Q: What does HSE06 give for interstitial beryllium (Be<sub>i</sub>) in elemental silicon-I (in its lowest form at each charge)?
A: The lowest principal value of the elastic dipole (positive if it expands the crystal) (charge +1, Fermi level at the valence band top) is 0.0 eV, the middle principal value of the elastic dipole (positive if it expands the crystal) (charge +1, Fermi level at the valence band top) is 0.0 eV and the highest principal value of the elastic dipole (positive if it expands the crystal) (charge +1, Fermi level at the valence band top) is 8.4 eV.

Task: estimate the DD-r2SCAN result for the aluminum–hydrogen complex (Al<sub>C</sub>–H<sub>i</sub>) in diamond (carbon) (in its lowest form at each charge) (remark: the pair may not be bound).
Answer: lowest principal value of the elastic dipole (positive if it expands the crystal) (charge -1, Fermi level at the valence band top) 32.0 eV, middle principal value of the elastic dipole (positive if it expands the crystal) (charge -1, Fermi level at the valence band top) 35.4 eV and highest principal value of the elastic dipole (positive if it expands the crystal) (charge -1, Fermi level at the valence band top) 65.3 eV

Q: What does r2SCAN give for the germanium–vacancy complex (Ge<sub>Si</sub>–V<sub>Si</sub>) in fluorite-type cobalt disilicide (#225) (in the lowest form on its migration path) (remark: a rival form or path lies close; not checked against measurements)?
A: The lowest principal value of the elastic dipole (positive if it expands the crystal) is -3.0 eV, the middle principal value of the elastic dipole (positive if it expands the crystal) is -2.9 eV and the highest principal value of the elastic dipole (positive if it expands the crystal) is -0.9 eV.

Q: What does r2SCAN give for gallium incorporated on the tin sublattice (Ga<sub>Sn</sub>) in rutile tin(IV) oxide (#136) (in its lowest form at each charge) (remark: not checked against measurements)?
A: The lowest principal value of the elastic dipole (positive if it expands the crystal) (charge -1, Fermi level at the valence band top) is -8.1 eV, the middle principal value of the elastic dipole (positive if it expands the crystal) (charge -1, Fermi level at the valence band top) is -5.4 eV and the highest principal value of the elastic dipole (positive if it expands the crystal) (charge -1, Fermi level at the valence band top) is -3.8 eV.

Task: estimate the r2SCAN result for Si on Ge's site next to a vacancy of Ge in rutile GeO2 (P42/mnm) (in its lowest form at each charge) (remark: the supercell may bias an open shell's anisotropy; not checked against measurements).
Answer: lowest principal value of the elastic dipole (positive if it expands the crystal) (charge -3, Fermi level at the valence band top) -4.2 eV, middle principal value of the elastic dipole (positive if it expands the crystal) (charge -3, Fermi level at the valence band top) 5.3 eV and highest principal value of the elastic dipole (positive if it expands the crystal) (charge -3, Fermi level at the valence band top) 9.1 eV

Q: What does DD-r2SCAN give for interstitial iridium (Ir<sub>i</sub>) in monoclinic hafnium(IV) oxide (#14) (in its lowest form at each charge) (remark: not checked against measurements)?
A: The lowest principal value of the elastic dipole (positive if it expands the crystal) (charge +1, Fermi level at the valence band top) is 6.4 eV, the middle principal value of the elastic dipole (positive if it expands the crystal) (charge +1, Fermi level at the valence band top) is 13.1 eV and the highest principal value of the elastic dipole (positive if it expands the crystal) (charge +1, Fermi level at the valence band top) is 22.6 eV.

Task: estimate the DD-r2SCAN result for Mo on Al's site in wurtzite AlN (P63mc) (in its lowest form at each charge) (remark: the spin is unsure; not checked against measurements).
Answer: lowest principal value of the elastic dipole (positive if it expands the crystal) (charge 0) 2.6 eV, middle principal value of the elastic dipole (positive if it expands the crystal) (charge 0) 10.3 eV and highest principal value of the elastic dipole (positive if it expands the crystal) (charge 0) 12.3 eV

Q: What does r2SCAN give for an oxygen-site vacancy (V<sub>O</sub>) in cubic yttrium sesquioxide (#206) (in its lowest form at each charge) (remark: the supercell may bias an open shell's anisotropy; not checked against measurements)?
A: The lowest principal value of the elastic dipole (positive if it expands the crystal) (charge +1, Fermi level at the valence band top) is -0.3 eV, the middle principal value of the elastic dipole (positive if it expands the crystal) (charge +1, Fermi level at the valence band top) is 1.1 eV and the highest principal value of the elastic dipole (positive if it expands the crystal) (charge +1, Fermi level at the valence band top) is 1.8 eV.

Q: What does r2SCAN give for an oxygen-site vacancy (V<sub>O</sub>) in hafnium zirconate (#7) (an ordered alloy, in its lowest form at each charge) (remark: the supercell may bias an open shell's anisotropy; not checked against measurements)?
A: The lowest principal value of the elastic dipole (positive if it expands the crystal) (charge +1, Fermi level at the valence band top) is -4.1 eV, the middle principal value of the elastic dipole (positive if it expands the crystal) (charge +1, Fermi level at the valence band top) is -1.4 eV and the highest principal value of the elastic dipole (positive if it expands the crystal) (charge +1, Fermi level at the valence band top) is 1.2 eV.

Q: What does r2SCAN give for the carbon–magnesium complex (C<sub>O</sub>–Mg<sub>Ga</sub>) in monoclinic gallium sesquioxide (in its lowest form at each charge) (remark: the supercell may bias an open shell's anisotropy; not checked against measurements)?
A: The lowest principal value of the elastic dipole (positive if it expands the crystal) (charge 0) is -0.5 eV, the middle principal value of the elastic dipole (positive if it expands the crystal) (charge 0) is 10.1 eV and the highest principal value of the elastic dipole (positive if it expands the crystal) (charge 0) is 12.7 eV.

Task: estimate the r2SCAN result for a hafnium–oxygen divacancy (V<sub>Hf</sub>–V<sub>O</sub>) in hafnium(IV) silicate (#141) (in its lowest form at each charge) (remark: the supercell may bias an open shell's anisotropy; not checked against measurements).
Answer: lowest principal value of the elastic dipole (positive if it expands the crystal) (charge -3, Fermi level at the valence band top) 7.7 eV, middle principal value of the elastic dipole (positive if it expands the crystal) (charge -3, Fermi level at the valence band top) 11.3 eV and highest principal value of the elastic dipole (positive if it expands the crystal) (charge -3, Fermi level at the valence band top) 19.8 eV

Task: estimate the DD-r2SCAN result for bismuth incorporated on the silicon sublattice (Bi<sub>Si</sub>) in β-trisilicon tetranitride (in its lowest form at each charge) (remark: not checked against measurements).
Answer: lowest principal value of the elastic dipole (positive if it expands the crystal) (charge -1, Fermi level at the valence band top) 8.1 eV, middle principal value of the elastic dipole (positive if it expands the crystal) (charge -1, Fermi level at the valence band top) 8.5 eV and highest principal value of the elastic dipole (positive if it expands the crystal) (charge -1, Fermi level at the valence band top) 35.8 eV

Q: What does HSE06 give for tin incorporated on the aluminum sublattice (Sn<sub>Al</sub>) in α-aluminum(III) oxide (#167) (in its lowest form at each charge) (remark: not checked against measurements)?
A: The lowest principal value of the elastic dipole (positive if it expands the crystal) (charge -1, Fermi level at the valence band top) is 13.0 eV, the middle principal value of the elastic dipole (positive if it expands the crystal) (charge -1, Fermi level at the valence band top) is 35.1 eV and the highest principal value of the elastic dipole (positive if it expands the crystal) (charge -1, Fermi level at the valence band top) is 35.1 eV.

Q: What does DD-r2SCAN give for aluminum incorporated on the silicon sublattice (Al<sub>Si</sub>) in alpha-quartz silicon(IV) oxide (#154) (in its lowest form at each charge) (remark: the supercell may bias an open shell's anisotropy; not checked against measurements)?
A: The lowest principal value of the elastic dipole (positive if it expands the crystal) (charge 0) is 0.6 eV, the middle principal value of the elastic dipole (positive if it expands the crystal) (charge 0) is 1.6 eV and the highest principal value of the elastic dipole (positive if it expands the crystal) (charge 0) is 3.9 eV.

Task: estimate the HSE06 result for interstitial hydrogen (H<sub>i</sub>) in ZB gallium monoarsenide (in its lowest form at each charge).
Answer: lowest principal value of the elastic dipole (positive if it expands the crystal) (charge +1, Fermi level at the valence band top) 4.6 eV, middle principal value of the elastic dipole (positive if it expands the crystal) (charge +1, Fermi level at the valence band top) 4.6 eV and highest principal value of the elastic dipole (positive if it expands the crystal) (charge +1, Fermi level at the valence band top) 8.5 eV

Q: What does r2SCAN give for the hydrogen–oxygen complex (H<sub>i</sub>–O<sub>i</sub>) in hexagonal lanthanum sesquioxide (in its lowest form at each charge) (remark: not checked against measurements)?
A: The lowest principal value of the elastic dipole (positive if it expands the crystal) (charge -1, Fermi level at the valence band top) is 12.2 eV, the middle principal value of the elastic dipole (positive if it expands the crystal) (charge -1, Fermi level at the valence band top) is 15.4 eV and the highest principal value of the elastic dipole (positive if it expands the crystal) (charge -1, Fermi level at the valence band top) is 26.5 eV.

Task: estimate the PBEsol result for interstitial chromium (Cr<sub>i</sub>) in hexagonal gallium mononitride (in the lowest form on its migration path) (remark: the supercell may bias an open shell's anisotropy; not checked against measurements).
Answer: lowest principal value of the elastic dipole (positive if it expands the crystal) (charge +3, Fermi level at the valence band top) 4.7 eV, middle principal value of the elastic dipole (positive if it expands the crystal) (charge +3, Fermi level at the valence band top) 19.9 eV and highest principal value of the elastic dipole (positive if it expands the crystal) (charge +3, Fermi level at the valence band top) 19.9 eV

Q: What does HSE06 give for a germanium-site vacancy (V<sub>Ge</sub>) in zinc-blende SiGe (#216) (an ordered alloy, in its lowest form at each charge) (remark: the same atoms are lower as another defect; the spin is unsure; not checked against measurements)?
A: The lowest principal value of the elastic dipole (positive if it expands the crystal) (charge 0) is -20.3 eV, the middle principal value of the elastic dipole (positive if it expands the crystal) (charge 0) is -20.3 eV and the highest principal value of the elastic dipole (positive if it expands the crystal) (charge 0) is -0.3 eV.

Task: estimate the HSE06 result for the oxygen–vacancy complex (O<sub>C</sub>–V<sub>Si</sub>) in 4H-carborundum (in its lowest form at each charge) (remark: not checked against measurements).
Answer: lowest principal value of the elastic dipole (positive if it expands the crystal) (charge -1, Fermi level at the valence band top) -5.2 eV, middle principal value of the elastic dipole (positive if it expands the crystal) (charge -1, Fermi level at the valence band top) 0.8 eV and highest principal value of the elastic dipole (positive if it expands the crystal) (charge -1, Fermi level at the valence band top) 4.4 eV

Q: What does r2SCAN give for interstitial Mn in anatase TiO2 (I41/amd) (in the lowest form on its migration path) (remark: the supercell may bias an open shell's anisotropy; not checked against measurements)?
A: The lowest principal value of the elastic dipole (positive if it expands the crystal) (charge +3, Fermi level at the valence band top) is 9.5 eV, the middle principal value of the elastic dipole (positive if it expands the crystal) (charge +3, Fermi level at the valence band top) is 17.5 eV and the highest principal value of the elastic dipole (positive if it expands the crystal) (charge +3, Fermi level at the valence band top) is 18.4 eV.

Task: estimate the RPBE result for the manganese–vacancy pair (Mn<sub>Ta</sub>–V<sub>Ta</sub>) in α-elemental tantalum (in the lowest form on its migration path) (remark: the same calculation in PBEsol missed its lab check).
Answer: lowest principal value of the elastic dipole (positive if it expands the crystal) -19.1 eV, middle principal value of the elastic dipole (positive if it expands the crystal) -18.6 eV and highest principal value of the elastic dipole (positive if it expands the crystal) -18.6 eV

Q: What does DD-r2SCAN give for an aluminum-site vacancy (V<sub>Al</sub>) in rhombohedral lanthanum aluminium oxide (in its lowest form at each charge) (remark: rough, as the host's stress is far from linear; not checked against measurements)?
A: The lowest principal value of the elastic dipole (positive if it expands the crystal) (charge -3, Fermi level at the valence band top) is 11.8 eV, the middle principal value of the elastic dipole (positive if it expands the crystal) (charge -3, Fermi level at the valence band top) is 11.8 eV and the highest principal value of the elastic dipole (positive if it expands the crystal) (charge -3, Fermi level at the valence band top) is 13.3 eV.

Task: estimate the r2SCAN result for interstitial sodium (Na<sub>i</sub>) in wurtzite zinc monoxide (#186) (in the lowest form on its migration path) (remark: a rival form or path lies close; not checked against measurements).
Answer: lowest principal value of the elastic dipole (positive if it expands the crystal) (charge +1, Fermi level at the valence band top) 7.7 eV, middle principal value of the elastic dipole (positive if it expands the crystal) (charge +1, Fermi level at the valence band top) 11.4 eV and highest principal value of the elastic dipole (positive if it expands the crystal) (charge +1, Fermi level at the valence band top) 11.4 eV

Task: estimate the PBEsol result for rhodium incorporated on the molybdenum sublattice (Rh<sub>Mo</sub>) in α-moly disilicide (remark: not checked against measurements).
Answer: lowest principal value of the elastic dipole (positive if it expands the crystal) -3.4 eV, middle principal value of the elastic dipole (positive if it expands the crystal) 0.6 eV and highest principal value of the elastic dipole (positive if it expands the crystal) 0.6 eV

Q: What does RPBE give for iridium incorporated on the titanium sublattice (Ir<sub>Ti</sub>) in C54 titanium disilicide (#70) (remark: not checked against measurements)?
A: The lowest principal value of the elastic dipole (positive if it expands the crystal) is -5.5 eV, the middle principal value of the elastic dipole (positive if it expands the crystal) is -4.9 eV and the highest principal value of the elastic dipole (positive if it expands the crystal) is -2.0 eV.

Task: estimate the r2SCAN result for fluorine incorporated on the oxygen sublattice (F<sub>O</sub>) in disilicon dinitride oxide (#36) (in its lowest form at each charge) (remark: not checked against measurements).
Answer: lowest principal value of the elastic dipole (positive if it expands the crystal) (charge -1, Fermi level at the valence band top) -9.5 eV, middle principal value of the elastic dipole (positive if it expands the crystal) (charge -1, Fermi level at the valence band top) -0.8 eV and highest principal value of the elastic dipole (positive if it expands the crystal) (charge -1, Fermi level at the valence band top) 2.4 eV

Task: estimate the HSE06 result for the chlorine–vacancy complex (Cl<sub>O</sub>–V<sub>O</sub>) in baddeleyite (zirconium(IV) oxide) (in its lowest form at each charge) (remark: the supercell may bias an open shell's anisotropy; not checked against measurements).
Answer: lowest principal value of the elastic dipole (positive if it expands the crystal) (charge +2, Fermi level at the valence band top) 1.1 eV, middle principal value of the elastic dipole (positive if it expands the crystal) (charge +2, Fermi level at the valence band top) 6.1 eV and highest principal value of the elastic dipole (positive if it expands the crystal) (charge +2, Fermi level at the valence band top) 15.4 eV

Task: estimate the RPBE result for Ir on Ni's site in MnP-type NiSi (Pnma) (remark: not checked against measurements).
Answer: lowest principal value of the elastic dipole (positive if it expands the crystal) 4.5 eV, middle principal value of the elastic dipole (positive if it expands the crystal) 5.2 eV and highest principal value of the elastic dipole (positive if it expands the crystal) 6.5 eV

Q: What does r2SCAN give for the silver–vacancy pair (Ag<sub>Ti</sub>–V<sub>Ti</sub>) in alpha-titanium (in the lowest form on its migration path) (remark: a rival form or path lies close; the same calculation in PBEsol missed its lab check)?
A: The lowest principal value of the elastic dipole (positive if it expands the crystal) is -5.4 eV, the middle principal value of the elastic dipole (positive if it expands the crystal) is -3.9 eV and the highest principal value of the elastic dipole (positive if it expands the crystal) is -3.3 eV.

Task: estimate the r2SCAN result for interstitial O next to interstitial O in InGaZnO4 (P2/m) (with its cations ordered, in its lowest form at each charge) (remark: the pair may not be bound; not checked against measurements).
Answer: lowest principal value of the elastic dipole (positive if it expands the crystal) (charge +2, Fermi level at the valence band top) 20.7 eV, middle principal value of the elastic dipole (positive if it expands the crystal) (charge +2, Fermi level at the valence band top) 27.7 eV and highest principal value of the elastic dipole (positive if it expands the crystal) (charge +2, Fermi level at the valence band top) 34.5 eV